Calculations on ScAlInGaO$_{6}$ (space group R3, #146) with SevenNet-0 (machine-learned potential) yield a V/N of 10.9 Å³ per atom. With MACE-MPA-0 (machine-learned potential), we obtain for Pd$_{5}$Cd (space group P4/mmm, #123) a V/N of 16.1 Å³ per atom. With rVV10, we obtain for Ni3GeTe2 (space group P63/mmc) a V/N of 19.0 Å³ per atom. With r²SCAN, we obtain for Mg$_{2}$Rh$_{4}$AlSi (space group P4/mmm, #123) a V/N of 13.4 Å³ per atom. With PBEsol, we obtain for ordered Sn$_{1.5}$Si$_{1.5}$N$_{4}$ (space group Cc, #9) a V/N of 13.4 Å³ per atom. With PET-OMat-S (machine-learned potential), we obtain for Y$_{6}$GaTe$_{5}$ (space group C2/m, #12) a V/N of 29.1 Å³ per atom. With PBEsol, we obtain for Ti$_{3}$VO$_{8}$ (space group Immm, #71) a V/N of 10.2 Å³ per atom. Calculations on Ti2TaMo3 (space group P4mm) with PBEsol yield a V/N of 15.8 Å³ per atom. Calculations on Ga$_{2}$Al$_{2}$As$_{3}$Sb (space group Cm, #8) with PET-MAD-S 1.6 (machine-learned potential) yield a V/N of 24.4 Å³ per atom. With optB88-vdW, we obtain for Lu$_{2}$SnCl$_{2}$ (space group P$\bar{3}$m1, #164) a V/N of 26.9 Å³ per atom. Calculations on Cu4C4N4Se3S (space group R3m) with PBEsol yield a V/N of 18.5 Å³ per atom. Calculations on Pt$_{2}$GeBi (space group Pbcm, #57) with r²SCAN yield a V/N of 20.0 Å³ per atom. With optPBE-vdW, we obtain for Ta$_{8}$Rh$_{2}$GaSn (space group P422, #89) a V/N of 17.9 Å³ per atom. With r²SCAN, we obtain for InAl2As3 (space group Cc) a V/N of 24.5 Å³ per atom. With r²SCAN, we obtain for Sc$_{4}$RhAu$_{2}$Ag (space group R$\bar{3}$m, #166) a V/N of 18.8 Å³ per atom. Calculations on InSbS$_{2}$ (space group R$\bar{3}$m, #166) with PBEsol yield a V/N of 24.3 Å³ per atom. With PET-OMat-S (machine-learned potential), we obtain for Ti$_{4}$IrCo (space group P4/mmm, #123) a V/N of 14.9 Å³ per atom. With r²SCAN+D3(BJ), we obtain for AgP2F12 (space group P-1) a V/N of 12.1 Å³ per atom. With r²SCAN, we obtain for Hf$_{3}$ZrPt$_{4}$Ga$_{2}$Bi$_{2}$ (space group C2, #5) a V/N of 21.1 Å³ per atom. Calculations on Zn$_{6}$S$_{2}$SeTe$_{3}$ (space group Cm, #8) with Stillinger-Weber (force field) yield a V/N of 24.6 Å³ per atom. Calculations on Sr$_{3}$PbCu$_{2}$O$_{4}$F$_{4}$ (space group Amm2, #38) with r²SCAN yield a V/N of 14.6 Å³ per atom. Calculations on Zr$_{5}$ZnPb$_{3}$ (space group P6$_{3}$/mcm, #193) with PET-MAD-S 1.6 (machine-learned potential) yield a V/N of 22.1 Å³ per atom. Calculations on Ga$_{2}$ScIn$_{3}$N$_{6}$ (space group P1, #1) with HSE06 yield a V/N of 13.8 Å³ per atom. Calculations on Ni10HgAu (space group C2/m) with HSE06 (remark: doubtful: the cell isn't fully relaxed) yield a V/N of 12.6 Å³ per atom.